Computed values

With r2SCAN+rVV10//rev-vdW-DF2, we obtain for BBB(ads) → B2(ads) + B(ads) on Si-terminated C54-phase TiSi2(111) (remark: the same calculation in rev-vdW-DF2 missed its lab check; the surface itself rearranges; only an estimate, as no saddle converged) an activation barrier from the adsorbed reactant of 0.61 eV.

With HSE06-D3(BJ)//r2SCAN+rVV10, we obtain for the reaction I* + H* → HI(g) (recombinative desorption) at the two atoms of one dimer (Si-I and Si-H) on clean Si(001)-(2×1) apart from the reaction site (2.36 nm² slab cell) (remark: r2SCAN+rVV10 missed its lab check on barriers; no saddle was found) an activation barrier of 3.09 eV.

With DFT (LDA), we obtain for polar orthorhombic (Pca21) HfO2 with Ce on 3.12% of the cation sites (at zero stress, one Hf31CeO64 SQS realization, spatially uniform switching, roles of polar and spacer layers exchanged) (remark: not checked against measurements; another path to the same state is lower) a switching barrier of 130.1 meV per formula unit.

Calculations on the bond scission of adsorbed NH2N that gives NH2* and N* on ruthenium (10-11) with optB88-vdW//rev-vdW-DF2 (remark: the same calculation in rev-vdW-DF2 missed its lab check) yield an activation barrier from the adsorbed reactant of 0.50 eV.

Calculations on [Ir(H2O)6]³⁺(aq) + Cl⁻(aq) ⇌ [IrCl(H2O)5]²⁺(aq) + H2O with ωB97M-V/SMD//B3LYP-D4 with no outer waters (remark: this method missed its lab check; the method's mean absolute error on like measurements is 8.1 log units; a structure keeps a stray imaginary mode) yield a log10 of the binding constant at 25 °C of 16.1 and a standard Gibbs energy of reaction at 25 °C of -92.1 kJ/mol.

Calculations on the second transition state in the aqueous cleavage of the Si-O bond of Si(OH)2F-OSiH3 (a cluster model of SiO2) by water (helped by ethylenediamine) (3 further explicit waters, etchant at 1 mol/L, associative path; at this point: Si-O breaks) with ωB97M-V/SMD//B3LYP-D4 yield a Si-O Wiberg bond order (bond to the leaving group) of 0.21, an intrinsic atomic orbital charge on the central Si of 1.93 e and an intrinsic atomic orbital charge on the leaving O of -1.04 e.

With r2SCAN+rVV10, we obtain for an S vacancy near the interface of amorphous Al2O3 on monolayer MoS2 (1.5 Å into the monolayer MoS2 from interface 2, at a site bonded to 3 Mo) (remark: one site in one model; a nearby site is lower; a lower state of another sort isn't counted; a broken-symmetry spin state; the same calculation in HSE06 missed its lab check) a transition level above valence band of monolayer MoS2 (0/-1) of 1.30 eV.

Calculations on the F-terminated α-cristobalite SiO2(101) surface (4.9 F/nm²) after adsorption of 0.6 HF molecules per nm² (lateral cell area of 1.63 nm²) with r2SCAN+rVV10 (remark: a rebuilt layer, which a real surface needn't reach) yield a mean Bader charge (added F bonded to 1 Si) of -0.87 e and a mean F-Si bond length (added F bonded to 1 Si) of 1.575 Å.